DFT results

compound  case  theory  remark  Bader charge Q_B (reacting O, TS) [e]  Bader charge Q_B (reacting H, TS) [e]  Bader charge Q_B (reacting Sn, TS) [e]  Bader charge Q_B (reacting N, TS) [e]
α-cristobalite SiO2(101) with a single-silanol density of 4.9 nm⁻²  reaction Zn-O-H* + Sn(NMe2)4 → Zn-O-Sn(NMe2)3* + HNMe2 (next cycle's ligand exchange; following O-H* + ZnMe2 → O-ZnMe* + CH4 and then O-ZnMe* + H2O → O-Zn(OH)* + CH4; the grafted Zn is bonded to one O and one OH of the surface), slab area 1.63 nm² per cell  r2SCAN+rVV10  charges from the smooth valence density  -1.28  0.57  2.15  -1.24